First-principles data

Formula; Space group; System; Theory; Result
(001)-oriented bcc vanadium metal surface; -; 10.4-Å-thick slab; DFT (PBEsol); "average distance from each atom to its closest neighbor 2.509 Å; slab thickness d between the centres of the outermost atoms 8.575 Å; minimum interatomic distance 2.465 Å"
Na2H6PtO6; P-3; sheet, 2 layers; HSE06+D3; calculated direct band gap 4.827 eV